According to r2SCAN-D4//ωB97X-D3(BJ), the reactant complex of the gas-phase protolysis RhCl(PF3)2 + HI → RhI(PF3)2 + HCl (singlet) (remark: not checked against measurements) has a H(298 K) − ΣH(free reactants, 298 K) of -75.5 kJ mol⁻¹.
At the r2SCAN-D4//ωB97X-D3(BJ) level, the ligand-exchange pathway from TiF4 + Al(C2H5)3 to Ti(C2H5)F3 + Al(C2H5)2F in the gas phase (remark: not checked against measurements) shows an enthalpy of reaction at 298 K of -17.2 kJ mol⁻¹.
According to scalar-relativistic r2SCAN, an isolated pair of neutral Na and Ni atoms (lowest electronic state found, classical scattering by the repulsive part of the potential, Na striking Ni at rest, by laboratory energy) (remark: not checked against measurements) has a nuclear stopping power per unit atomic number density at 139 eV of 150 eV Å², a nuclear stopping power per unit atomic number density at 418 eV of 261 eV Å², a nuclear stopping power per unit atomic number density at 1392 eV of 410 eV Å² and a nuclear stopping power per unit atomic number density at 4175 eV of 570 eV Å².
At the HSE06 on r2SCAN geometries level, an In atom (bonded to 5 O; 3.77 Å from the defect) at interstitial H (charge -1; as H on metal; nearest metals In at 1.8 Å, In at 1.9 Å, Zn at 2.8 Å, Zn at 3.0 Å and Zn at 3.3 Å) in low-density a-InGaZnO4 model with ρ = 5.24 g·cm⁻³ (remark: such values missed their lab check, which had only other elements; a learned potential made the glass; usually not the lowest form at this charge; includes a lasting rearrangement of the glass) shows a ¹¹⁵In C_Q of 277 MHz.